We ran r2SCAN+U on NiGe(BO3)2 (space group R-3) and found that its mass density is 4.82 g/cm³ and its signed distance to the hull of all other phases (positive above) is -12 meV per atom.
When La2MnVO6 (space group P21/c) is calculated with r2SCAN meta-GGA, the mass density is 6.46 g/cm³, the signed distance to the hull of all other phases (positive above) is 18 meV per atom and the cohesive energy (E_coh) is 6.41 eV atom⁻¹.
We ran r2SCAN meta-GGA on TaPd8 (space group I4/mmm) and found that its mass density is 12.66 g/cm³, its signed distance to the hull of all other phases (positive above) is -38 meV per atom, its cohesive energy (E_coh) is 4.84 eV atom⁻¹ and its D(E_F) is 0.63 per eV per atom.
We ran r2SCAN meta-GGA on Mo20ZnB11 (space group P422) (no spin) and found that its mass density is 9.11 g/cm³, its cohesive energy (E_coh) is 6.03 eV atom⁻¹ and its D(E_F) is 0.483 per eV per atom.